Computed values

Formula & Symmetry & System & Functional & Remark & Result \\
\hline
rhombohedral ScNiCr$_2$O$_6$ & R3, no. 146 & -2.4% uniaxial strain along [11-20] & MACE-MPA-0 (machine-learned potential) & - & E$_{strain}$ 4.188 meV/atom; uniaxial stress (tension positive) -5.274 GPa \\
chalcopyrite AgGaS2 & I-42d & +3% uniaxial strain along [100] & MACE-MPA-0+D3(BJ) (machine-learned potential) & - & E$_{strain}$ 1.659 meV/atom; uniaxial stress (tension positive) 0.881 GPa \\
Co6SiSb & P4/mmm & -2.25% uniaxial strain along [001] & DFT-PBEsol & - & E$_{strain}$ 3.135 meV/atom \\
Ga5P3As2 & C2 & -1% biaxial strain in the (010) plane & GFN1-xTB (tight binding) & - & E$_{strain}$ 1.445 meV/atom; mean in-plane stress σ$_∥$ (positive = tensile) -1.022 GPa \\
orthorhombic strontium zirconate & Pnma, no. 62 & +1.2% uniaxial strain along [100] & DFT-PBEsol & - & E$_{strain}$ 1.275 meV/atom; uniaxial stress (tension positive) 2.499 GPa \\
trigonal CaBi$_2$O$_6$ & P$\bar{3}$1m, no. 162 & +0.5% biaxial strain in the (10-10) plane & DFT-PBEsol & - & E$_{strain}$ 0.169 meV/atom; mean in-plane stress σ$_∥$ (positive = tensile) 0.634 GPa \\
W3MoCu2Al10 & P4/mmm & +1% biaxial strain in the (001) plane, other dimensions held & DFT-r2SCAN & - & E$_{strain}$ 3.648 meV/atom; mean in-plane stress σ$_∥$ (positive = tensile) 4.053 GPa \\
cubic Sr$_2$LuFeO$_6$ & Fm$\bar{3}$m, no. 225 & +2% biaxial strain in the (001) plane, other dimensions held & MACE-MPA-0 (machine-learned potential) & not the ground state & E$_{strain}$ 9.059 meV/atom; mean in-plane stress σ$_∥$ (positive = tensile) 5.212 GPa \\
hexagonal LaTlSeTe & P$\bar{6}$m2, no. 187 & -1.6% biaxial strain in the (0001) plane & DFT-PBEsol & - & E$_{strain}$ 3.218 meV/atom; mean in-plane stress σ$_∥$ (positive = tensile) -0.937 GPa \\
monoclinic HfMoSn$_2$S$_8$ & C2/m, no. 12 & -0.8% biaxial strain in the (001) plane & PET-OMAD-S (machine-learned potential) & - & E$_{strain}$ 0.818 meV/atom; mean in-plane stress σ$_∥$ (positive = tensile) -0.722 GPa \\
NbMoRuCo & F-43m & -1.2% uniaxial strain along [111] & DFT-r2SCAN & doubtful & E$_{strain}$ 2.004 meV/atom; uniaxial stress (tension positive) -3.624 GPa \\
tetragonal TiRh$_4$Zn$_2$Ge & P4/mmm, no. 123 & +2% biaxial strain in the (001) plane & DFT-r2SCAN & doubtful & E$_{strain}$ 7.466 meV/atom \\
Hg3S2Se & P63mc & +1% biaxial strain in the (0001) plane & MS0 & - & E$_{strain}$ 1.423 meV/atom; mean in-plane stress σ$_∥$ (positive = tensile) 0.891 GPa \\
tetragonal CuZnHgBSe$_4$ & I$\bar{4}$, no. 82 & +1% uniaxial strain along [100], other dimensions held & DFT-PBEsol & - & E$_{strain}$ 0.633 meV/atom; uniaxial stress (tension positive) 1.040 GPa \\
β′-TiCu$_4$ & - & +3% biaxial strain in the (001) plane & PET-OMat-S (machine-learned potential) & - & E$_{strain}$ 5.625 meV/atom; mean in-plane stress σ$_∥$ (positive = tensile) 2.098 GPa \\
rhombohedral perovskite BiAlO$_3$ & - & +1% biaxial strain in the (10-10) plane & DFT-r2SCAN & - & E$_{strain}$ 1.473 meV/atom; mean in-plane stress σ$_∥$ (positive = tensile) 2.438 GPa \\
orthorhombic Mg$_6$Pd$_2$AlGa & Pmm2, no. 25 & +1% uniaxial strain along [010] & HSE12s & doubtful & E$_{strain}$ 0.436 meV/atom \\
hexagonal lanthanum oxide & P$\bar{3}$m1, no. 164 & -1% biaxial strain in the (11-20) plane & PET-OMat-S (machine-learned potential) & - & E$_{strain}$ 1.422 meV/atom; mean in-plane stress σ$_∥$ (positive = tensile) -1.405 GPa \\
carbon tetrafluoride phase II & - & +1% biaxial strain in the (001) plane & r2SCAN+rVV10 & - & E$_{strain}$ 0.158 meV/atom; mean in-plane stress σ$_∥$ (positive = tensile) 0.200 GPa \\
cubic Mg$_6$SnO$_8$ & Fm$\bar{3}$m, no. 225 & -0.75% biaxial strain in the (001) plane & rigid-ion Morse (force field) & - & E$_{strain}$ 0.867 meV/atom; mean in-plane stress σ$_∥$ (positive = tensile) -1.774 GPa \\
hexagonal Zr$_5$BSn$_3$ & P6$_3$/mcm, no. 193 & -1% uniaxial strain along [1-100] & PET-OMat-S (machine-learned potential) & - & E$_{strain}$ 1.266 meV/atom; uniaxial stress (tension positive) -1.990 GPa \\
orthorhombic PbMg$_2$Se$_2$Te & Immm, no. 71 & +0.75% uniaxial strain along [001] & MACE-MPA-0 (machine-learned potential) & - & E$_{strain}$ 0.314 meV/atom; uniaxial stress (tension positive) 0.510 GPa \\
orthorhombic ZrCo$_5$NiGe$_6$ & Cmm2, no. 35 & -2% biaxial strain in the (010) plane & DFT-PBEsol & doubtful: two programs disagree under PBEsol & E$_{strain}$ 14.14 meV/atom \\
tetragonal Pd$_5$CuCd$_4$ & P4/mmm, no. 123 & +4.5% uniaxial strain along [110] & PET-OMAD-S (machine-learned potential) & - & E$_{strain}$ 8.327 meV/atom; uniaxial stress (tension positive) 3.320 GPa \\